Simulation summary

crystal & space group & case & method & remark & result \\
\hline
zinc-blende AlP & F-43m & C on P's site, charge -1, no free-carrier scattering, 1e20 defects/cm³ & PBEsol (partly with r²SCAN force constants) + T-matrix and Boltzmann transport & the same calculation in r2SCAN missed its lab check on dopants that give free carriers; the defect's scattering is probably a little low & average rate of phonon scattering by defects at 1 THz 0.049 ns⁻¹; average rate of phonon scattering by defects at 1.5 THz 0.32 ns⁻¹; average rate of phonon scattering by defects at 2 THz 1.4 ns⁻¹; average rate of phonon scattering by defects at 3 THz 14 ns⁻¹; average rate of phonon scattering by defects at 4 THz 63 ns⁻¹; average rate of phonon scattering by defects at 6 THz 180 ns⁻¹ \\
CH3 adsorbed on Ni(111) & - & - & detailed balance with unit sticking on r²SCAN+rVV10//rev-vdW-DF2 & the same calculation in rev-vdW-DF2 missed its lab check on binding energies & log10 k$_{des}$ (s⁻¹) at 200 °C -5.6; log10 k$_{des}$ (s⁻¹) at 300 °C -1.8; log10 k$_{des}$ (s⁻¹) at 400 °C 0.9 \\
sapphire (Al$_2$O$_3$) & - & $\mathrm{N_{O}}$-$\mathrm{H_{i}}$ associate, charge +1, spin 1/2, about C1 symmetry, nucleus: Al with 5 O at 1.83 to 1.94 Å, 1 N at 1.93 Å and 1 H at 2.06 Å, 1.93 Å from the atom with the most spin & DD-PBE0 on HSE06 geometries & the isotropic part lacks core polarization & isotropic ²⁷Al HFCC -17.9 MHz; ²⁷Al dipolar hyperfine coupling b (A$_∥$ = a$_{iso}$ + 2b) 1.94 MHz \\
cubic Sc2O3 & Ia-3 & interstitial Cr & DD-RSH-CAM & a lower state may be missing; less sure for a partly filled d or f shell; the carriers may be the host's own; a charge may not be stable; the host's gap may be too wide; this method missed its lab check & (4+/3+) thermodynamic transition level above the valence band edge 0.43 eV; (4+/3+) thermodynamic transition level below the conduction band edge 6.84 eV \\
electron-impact dissociative attachment of BrCN gas forming CN and Br⁻ & - & parent molecule: cyanogen bromide & ωB97M-V//ωB97X-D3(BJ) & not checked against measurements & thermochemical onset at 0 K 0.72 eV \\
the gas-phase abstraction SiH2I2 + H → SiHI2 + H2 & - & - & ωB97M-V//ωB97X-D3(BJ) & this method missed its lab check on activation energies & H(TS) − H(separated reactants) at 298 K on the doublet (S = 1/2) surface 10.1 kJ/mol \\
amorphous HfO$_2$ surface with 6.7 OH groups per nm² following the reaction MoCl$_5$ → MoCl$_4$* + Cl* & - & H2 adsorbed, 1.19 nm² cell, gas at 10 Pa & transition-state theory on optB88-vdW//r²SCAN+rVV10 & not checked against measurements; one patch of a glass that a learned potential made & log₁₀ of the equilibrium fractional surface coverage of the undissociated molecule at 250 °C, reactions excluded -8.3 \\
Ti(CH$_3$)Cl$_3$* → Ti(CH$_3$)Cl$_2$* + Cl* on C49 TiSi$_2$(021) (Si-terminated, a < c < b setting) & - & - & harmonic transition-state theory on rev-vdW-DF2 & this method missed its lab check on barriers; the surface itself rearranges; DFT didn't follow the whole path & log10(k$_{rev}$/s⁻¹) at 300 °C, per site at unit coverages 1.1 \\